Computed values

Within transition-state theory on optB88-vdW//r2SCAN+rVV10 (no better than guessing on published processes), the initial uptake of (cyclopentadienyl)tris(dimethylamido)hafnium after the inhibitor 1,3-dimethylimidazol-2-ylidene (100 Pa; a full layer wherever it stays) on bare W(110) surface relative to amorphous SiO2 with 4.1 OH nm⁻² (precursor partial pressure 10 Pa) (remark: r2SCAN+rVV10 missed its lab check on sticking probabilities; first steps on ideal surfaces, not a film's selectivity; one patch of a glass that a learned potential made; the slab has a lower form; this approach missed its lab check on selectivity; uptake on SiO2 may be too high; uptake on W(110) is rough) is found to have a log10 of the uptake rate on W(110) over that on SiO2 (150 °C) of -21.2, a log10 of the uptake rate on W(110) over that on SiO2 (250 °C) of -19.2 and a log10 of the uptake rate on W(110) over that on SiO2 (350 °C) of -17.9.